Simulation summary

β-silicon nitride in P63/m, hexagonal, Mn substituting for Si, charge 0, spin 3/2, about Cs symmetry, nucleus: N with 2 Si at 1.72 Å and 1 Mn at 1.83 Å, 1.83 Å from the atom with the most spin / HSE06 hybrid DFT / smallest-magnitude principal value of the ¹⁴N hyperfine tensor -0.53 MHz / ¹⁴N HFC principal value A_ii (second largest in magnitude) -4.66 MHz / principal ¹⁴N hyperfine coupling constant of largest magnitude -8.54 MHz / part of the ¹⁴N hyperfine constant a_iso due to core-electron spin polarization 0.15 MHz